{"formula": "monoclinic BiSbTe3", "sg": "P2/m", "case": "silver at an interstitial site, alloy with an ordered atomic arrangement", "xc": "hybrid DFT (HSE06)", "shortest Ag–Te separation, defect charge +1 [Å]": 2.96}
{"formula": "alpha-As2Te3", "sg": "C2/m", "case": "Ag on As's site, on the 4i site with 6 Te neighbours at a mean 2.87 Å", "xc": "DD-RSH-CAM", "remark": "this charge state isn't settled", "shortest Ag–Te separation, defect charge 0 [Å]": 2.76, "Ag off-site displacement, q = 0 [Å]": 0.15, "shortest Ag–Te separation, defect charge -1 [Å]": 2.73, "Ag off-site displacement, q = -1 [Å]": 0.27, "shortest Ag–Te separation, defect charge -2 [Å]": 2.84, "Ag off-site displacement, q = -2 [Å]": 0.14}